Calculations on the Al(Hf)–Va(O) center in orthorhombic hafnium(IV) oxide [Pca2₁, No. 29] (charge +2, spin 1/2, on the O site with 4 Hf at a mean 2.18 Å, about C1 symmetry, nucleus: O with 1 Al at 1.93 Å and 2 Hf at 2.32 to 2.50 Å, with the most spin) with HSE06 (remark: the electron may be partly the host's own) yield an isotropic ¹⁷O HFCC of -47.8 MHz, an anisotropic ¹⁷O hyperfine coupling constant b (A∥ = a + 2b) of -115 MHz, a ¹⁷O nuclear quadrupole coupling e²Qq/h of -12.3 MHz, a η_EFG of 0.32, a spin density integrated over the atom's Voronoi cell of 0.753 electrons and an atomic s spin population ρs (PAW sphere) of 0.012 electrons.

Calculations on Ge on Al's site next to La on Al's site in alpha-Al2O3 [R-3c] (charge 0, spin 1/2, about C1 symmetry, nucleus: O with 2 Al at 1.81 to 1.94 Å, 1 Ge at 1.98 Å and 1 La at 2.15 Å, 1.98 Å from the atom with the most spin) with DD-PBE0 on HSE06 geometries (remark: this charge is never the stable one) yield an isotropic ¹⁷O HFCC of -39.6 MHz, an anisotropic ¹⁷O hyperfine coupling constant b (A∥ = a + 2b) of -10.8 MHz, a ¹⁷O nuclear quadrupole coupling e²Qq/h of 4.50 MHz and a spin density integrated over the atom's Voronoi cell of 0.063 electrons.

Calculations on Ge on Zr's site next to interstitial F in monoclinic ZrO2 [P21/c] (charge 0, spin 1/2, about C1 symmetry, nucleus: O with 1 O at 2.07 Å and 3 Zr at 2.21 to 2.25 Å, part of the defect and with the most spin) with r²SCAN on HSE06 geometries (remark: a lower, rearranged state exists; in a test radical the isotropic part was over 25% off the all-electron value) yield an isotropic ¹⁷O HFCC of -87.8 MHz and an anisotropic ¹⁷O hyperfine coupling constant b (A∥ = a + 2b) of -93.6 MHz.